Calculated properties

Task: estimate the HSE06 result for a Ge dangling bond (backed by three Si) with added OH near the interface of SiO2 on relaxed Si0.75Ge0.25(001) (0.6 Å into the Si0.75Ge0.25 from interface 2) (remark: one site in one model; a metastable level; a lower structure may be missing; the passivant doesn't stay bonded at the defect; the defect moves or rebonds away from this site; its rebonding leaves an atom further out short of a bond; its depth differs with its charge; this method missed its lab check).
Answer: E_t − E_v (-1/-2), Si₀.₇₅Ge₀.₂₅ 0.98 eV

Task: estimate the HISS result for a Si vacancy near the interface of HfO₂/SiO₂ on Si₀.₇₅Ge₀.₂₅(001) pseudomorphically strained to Si (1.6 Å into the Si0.75Ge0.25 from interface 4, the lower (001) face of Si0.75Ge0.25 against SiO2, at a site bonded to 4 Si) (remark: one site in one model; one charge is only metastable; the defect moves or rebonds away from this site; includes a wider rearrangement of the stack; not converged with the cell's size; the same calculation in HSE06 missed its lab check).
Answer: E_t − E_v (+2/0), Si₀.₇₅Ge₀.₂₅ -0.11 eV and E_t − E_v (+1/0), Si₀.₇₅Ge₀.₂₅ -0.04 eV

Task: estimate the TASK result for a Si vacancy with added 2 H near the interface of pseudomorphic Si0.75Ge0.25 on Si(001) (3.4 Å into the Si from interface 1) (remark: one site in one model; the same calculation in HSE06 missed its lab check).
Answer: E_t − E_v (0/-1), Si₀.₇₅Ge₀.₂₅ 0.54 eV